Simulation summary

amorphous In-Ga-Zn oxide (In:Ga:Zn = 1:2:1), O atom (bonded to 1 In and 2 Ga; 3.63 Å from the defect) at interstitial H (charge +1; as a hydroxyl; nearest metals Ga at 2.3 Å, Zn at 2.4 Å, Ga at 2.5 Å, Zn at 2.7 Å and Ga at 2.9 Å) by HSE06 on r²SCAN geometries (remark: such values missed their lab check; a learned potential made the glass) -> nuclear quadrupole coupling constant C_Q of ¹⁷O 6.98 MHz
amorphous In-Ga-Zn oxide (In:Ga:Zn = 10:1:1), O atom (bonded to 3 In and 1 Ga at 1.91 to 2.47 Å), defect-free, quenched sample 2 by LAK on r²SCAN geometries (remark: such values missed their lab check; a learned potential made the glass) -> nuclear quadrupole coupling constant C_Q of ¹⁷O 2.23 MHz
amorphous form of InGaZnO4, O atom (bonded to 2 In and 2 Zn; 2.54 Å from the defect) at interstitial H (charge +1; as a hydroxyl; nearest metals Zn at 2.5 Å, Zn at 2.5 Å, In at 2.6 Å, Zn at 2.7 Å and Ga at 3.1 Å) by r2SCAN meta-GGA (remark: such values missed their lab check; a learned potential made the glass; includes a lasting rearrangement of the glass) -> nuclear quadrupole coupling constant C_Q of ¹⁷O 1.88 MHz, η (EFG) 0.56
amorphous mixed oxide of indium, gallium and zinc in the atomic proportions 4:2:3, O atom (bonded to 3 In and 1 Zn at 2.05 to 2.40 Å), quenched structure 2, no defects by HSE06 on r²SCAN geometries (remark: such values missed their lab check; a learned potential made the glass) -> nuclear quadrupole coupling constant C_Q of ¹⁷O 4.84 MHz
amorphous In-Ga oxide (In:Ga = 2:1), O atom (bonded to 4 In at 2.13 to 2.24 Å), defect-free, quenched sample 1 by LAK on r²SCAN geometries (remark: such values missed their lab check; a learned potential made the glass) -> nuclear quadrupole coupling constant C_Q of ¹⁷O 2.57 MHz
amorphous In-Ga oxide (In:Ga = 1:5), O atom (bonded to 1 In and 2 Ga at 1.83 to 2.23 Å), defect-free, quenched sample 2 by LAK on r²SCAN geometries (remark: such values missed their lab check; a learned potential made the glass) -> nuclear quadrupole coupling constant C_Q of ¹⁷O 4.37 MHz
non-crystalline In-Zn oxide of metal composition In:Zn = 1:3, O atom (bonded to 3 In and 1 Zn at 2.16 to 2.28 Å), quenched structure 4, no defects by LAK on r²SCAN geometries (remark: such values missed their lab check; a learned potential made the glass) -> nuclear quadrupole coupling constant C_Q of ¹⁷O -2.20 MHz
amorphous In-Ga-Zn oxide (In:Ga:Zn = 1:1:2), O atom (bonded to 2 In and 2 Zn; 2.94 Å from the defect) at interstitial H (charge -1; as H on metal; nearest metals Ga at 1.6 Å, Zn at 1.9 Å, Zn at 2.3 Å, In at 3.0 Å and Zn at 3.2 Å) by LAK on r²SCAN geometries (remark: such values missed their lab check; a learned potential made the glass; usually not the lowest form at this charge; includes a lasting rearrangement of the glass) -> nuclear quadrupole coupling constant C_Q of ¹⁷O -1.83 MHz